Simulation summary

Compound, Symmetry, System, Functional, Remark, Fermi contact hyperfine coupling of ¹⁹³Ir [MHz]
beta-Ga2O3, C2/m, "Ir on Ga's site, charge +1, spin 1/2, on the Ga site with 6 O at a mean 2.00 Å, about Cs symmetry, nucleus: Ir with 6 O at 1.95 to 2.04 Å, part of the defect and with the most spin", DD-PBE0 on HSE06 geometries, "transition-metal guests' couplings missed their lab check; much of the isotropic part may be the PAW potential's error; the PAW potential made test molecules' isotropic parts too large; the orbital term is left out, and may be large; the isotropic part lacks core polarization", -77.8